Simulation summary

We ran DFT-HSE06 on Y2Cr3S12 [No. 2] and found that its calculated Eg^dir is 0.91 eV.